DFT-PBEsol gives Ba3Lu4O9 [#146] (applied [1-100]–[0001] shear of +0.75%) a softest optical mode frequency at q = 0 (negative if unstable) of 32.80 1/cm, a direction-averaged optical dielectric constant of 4.402 and a direction-averaged n(0) of 2.098.

DFT (LDA) predicts that ordered ZnS0.25Te0.75 [#12] (remark: doubtful: it includes the strain energy of another functional's geometry) has a heat of formation of -0.24 eV atom⁻¹.

r2SCANh gives Na3VS2Se2 [#42] a cell volume per atom of 23.2 Å3/atom.

r2SCAN+rVV10 predicts that LiZnAs [#129] has a hole conductivity effective mass (directional harmonic mean) of 0.283 m_0.

WC gives Ir4Cu3 [R3] an electronic DOS in a window of about ±0.2 eV centered on the Fermi energy of 0.979 states/eV per atom.

DFT (r2SCAN) gives Ba4ZnO5 [#79] a hole conductivity effective mass (directional harmonic mean) of 1.560 m_0.

DFT (r2SCAN) gives TiAu2 [#139] (uniaxial [100] strain of +2.4%) an electronic DOS in a window of about ±0.2 eV centered on the Fermi energy of 0.448 states/eV per atom, an average vF of 3.262 10⁵ m/s, a spin polarization near EF of 40.01 %, a largest atomic spin magnetic moment of 0.468 μB, a strain energy per atom of -0.122 meV atom⁻¹ and an applied uniaxial stress (σ > 0 for tension) of -0.279 GPa.

hybrid DFT (HSE06) predicts that AgAlSiS4 [#82] (biaxial ε∥ = -0.5%, (001) plane) has a calculated minimum direct band gap of 4.253 eV.

hybrid DFT (HSE06) predicts that Mo4ZnSiC2 [#187] has a cell volume per atom of 12.9 Å3/atom.

r2SCAN+rVV10 gives TaPtRhZn [#119] a heat of formation of -0.67 eV atom⁻¹.

optB88-vdW predicts that CrIr3 [Pm-3m] has a softest optical mode frequency at q = 0 (negative if unstable) of 117.5 1/cm.

PET-OMat-S (machine-learned potential) gives ZnGeO3 [#12] a cell volume per atom of 11.0 Å3/atom.

DFT-PBEsol predicts that Ba3Sn2S7 [#139] has a softest optical mode frequency at q = 0 (negative if unstable) of 29.04 1/cm.

hybrid DFT (HSE06) gives CaSnTeO6 [#149] a calculated minimum direct band gap of 4.819 eV.

hybrid DFT (HSE06) gives Cu3Al3SiSe8 [#81] a calculated minimum direct band gap of 2.600 eV.

DFT-PBEsol predicts that Cs2ZnF5 [#123] (biaxial ε∥ = +1%, (001) plane) (remark: doubtful: the average over energy may be far from the value at the Fermi level itself, and can even change the other way) has an electronic DOS in a window of about ±0.2 eV centered on the Fermi energy of 0.873 states/eV per atom.

MACE-MPA-0 (machine-learned potential) gives ZrNi4In [#216] a heat of formation of -0.38 eV atom⁻¹.

rev-vdW-DF2 predicts that Li5VO5 [C2/m] (remark: doubtful) has a hole conductivity effective mass (directional harmonic mean) of 1.509 m_0.

DFT (r2SCAN) gives LaYTa2O8 [#3] (biaxial ε∥ = +1.2%, (001) plane) a static dielectric constant κ of 19.1.

PET-OMAD-S (machine-learned potential) gives SrAgI5Br [#1] (remark: without LO-TO splitting) a highest Γ-point phonon frequency of 162 1/cm.

hybrid DFT (HSE06) predicts that IrNi2InB [#123] has an electronic DOS in a window of about ±0.2 eV centered on the Fermi energy of 0.362 states/eV per atom.

mBEEF predicts that ordered Ga0.5Al0.5O [#166] has an electronic DOS in a window of about ±0.2 eV centered on the Fermi energy of 0.023 states/eV per atom.

r2SCAN+SOC predicts that Zr3TaN4 [#25] has an electronic DOS in a window of about ±0.2 eV centered on the Fermi energy of 0.342 states/eV per atom.

DFT (r2SCAN) gives BaPdLi2 [#166] an electronic DOS in a window of about ±0.2 eV centered on the Fermi energy of 0.585 states/eV per atom, an average vF of 3.515 10⁵ m/s, a Drude ħω_p (rms average over x, y and z) of 3.068 eV, an intraband plasma energy for polarisation parallel to the basal plane of 2.882 eV, an intraband plasma frequency ωp (E ∥ c) of 3.410 eV and a direction-averaged ρλ of 23.87 10⁻¹⁶ Ω m².